Q: What does ωB97M-V//ωB97X-D3(BJ) give for the gas-phase dissociation AlMe2(NH3)⁻ → AlMe2⁻ + NH3 (remark: not checked against measurements)?
A: The dissociation energy at 0 K is 0.20 eV.

Task: estimate the r2SCAN+rVV10 result for MgO in the rock-salt structure with Be occupying 1 of the 16 Mg sites in the cell ((111)-oriented film, in-plane lattice constants fixed to those of VN, space group Cm (No. 8)) (remark: not checked against measurements).
Answer: relative contribution of O orbitals to the VB edge 0.98, normalized projection of the CBM onto O atoms 0.50, normalized projection of the CBM onto Mg atoms 0.42 and normalized projection of the CBM onto Be atoms 0.07

Task: estimate the LAK on r2SCAN geometries result for an O atom (bonded to 2 Ga and 1 Zn at 1.84 to 1.93 Å) in a-InGaZnO (In:Ga:Zn = 1:3:2) (sample 4, generated by quenching, no defect introduced) (remark: such values missed their lab check; a learned potential made the glass).
Answer: ¹⁷O quadrupole coupling constant (C_Q) 4.47 MHz

Task: estimate the r2SCAN on r2SCAN+rVV10 geometries result for a surface Si atom (bonded to F and 2 Si, and to C of the adsorbate; 1.4 Å below the adsorbate-free surface's top heavy atom) beside reacted pyridine (inserted into a surface Si-Si bond) on silicon (100) surface in the 2×1 reconstruction with one fluorine atom bonded to each dimer atom (at a coverage of 0.85/nm²) (remark: other products may be lower).
Answer: Bader effective charge of silicon in the ground state 1.44 e and Si Bader charge (core-hole state, incl. hole charge) 0.29 e

Q: What does DD-PBE0 on HSE06 geometries give for a Ta-on-Hf substitution in monoclinic HfO2 in P2_1/c (charge -1, spin 1, about C1 symmetry, nucleus: Hf with 7 O at 2.04 to 2.26 Å, 3.39 Å from the atom with the most spin) (remark: hardly checked against measurements for such a metal; the isotropic part lacks core polarization)?
A: The isotropic hyperfine coupling constant of ¹⁷⁷Hf is 6.24 MHz and the ¹⁷⁷Hf anisotropic hyperfine parameter b (A∥ = a + 2b) is -0.13 MHz.

Q: What does rev-vdW-DF2//r2SCAN+rVV10 give for the reaction O-[C4H12NSi]* + MoCl5 → O-MoCl4* + [C4H12NSi]Cl* at a full inhibitor layer of bis(dimethylamino)dimethylsilane (bound by SiMe2(NMe2)2 + H* → SiC4H12N* + C2H7N; 2.0 per nm²) on a-TiO2 with a surface OH coverage of 4.1 per nm² (surface cell area 1.46 nm²) (remark: not checked against measurements; one patch of a glass that a learned potential made)?
A: The ETS relative to the separated reactants is 0.31 eV and the adsorbed-product state energy with respect to the isolated reactants is -0.62 eV.

Q: What does dielectric-dependent range-separated hybrid r2SCAN give for Cr_W+V_S defect complex in free-standing 2H-WS2 single layer?
A: The most positive stable charge state is 1 e and the most negative stable charge state is -1 e.

Q: What does PBE0-D3(BJ)//ωB97X-D3(BJ) give for the gas-phase ion-pair dissociation e⁻ + BCl(NH2) → B(NH2)⁺ + Cl⁻ + e⁻ (remark: not checked against measurements)?
A: The thermochemical onset at 0 K is 9.28 eV.

Task: estimate the LDA + Kubo-Greenwood on PBEsol geometries result for amorphous Al3Ta (a-Al3Ta) (static configuration from a melt quench) (remark: the same calculation in r2SCAN missed its lab check on glasses; a learned potential made the glass).
Answer: residual resistivity 166 uOhm cm

Task: estimate the PBEsol result for P21/c ZrO2 co-doped with 3.12% Al and 3.12% Y on the cation sublattice, charge-compensated by vacancies on 1.56% of O sites (stress-free, Zr30AlYO63 SQS supercell, one configuration) (remark: not checked against measurements).
Answer: average high-frequency dielectric constant ε∞ 5.21

Q: What does RPBE//r2SCAN+rVV10 give for the reaction Cl* + H* → HCl(g) (recombinative desorption) with one atom from each of two neighbouring top atoms that aren't dimerised (GeH-Cl and GeH-H) on Ge(001)-2×1:H (otherwise fully H-covered) at +1.5% in-plane strain (2.64 nm² supercell) (remark: not checked against measurements)?
A: The reaction energy to the separated products is 0.16 eV, the reaction energy, final state = products on the surface before desorption is 0.23 eV and the desorption energy of the gaseous product is -0.07 eV.

Task: estimate the HSE06 (relaxed in HSE06) + transition-state theory with r2SCAN prefactors result for V_O in a-In-Ga-Zn-O (In:Ga:Zn = 2:3:1) (174-atom supercell, sample 3) (remark: a learned potential made the glass; not checked against measurements).
Answer: log₁₀(D / cm² s⁻¹) at 100 °C for EF = E_CBM, including trapping at q = 0 -20.6, log₁₀(D / cm² s⁻¹) at 200 °C for EF = E_CBM, including trapping at q = 0 -16.8, log₁₀(D / cm² s⁻¹) at 300 °C for EF = E_CBM, including trapping at q = 0 -14.4 and log₁₀(D / cm² s⁻¹) at 400 °C for EF = E_CBM, including trapping at q = 0 -12.8